At the HSE06 level, Fe$_{7}$Co$_{2}$Al$_{3}$ in C2/m, no. 12 shows a theoretical electronic band gap of 0.00 eV.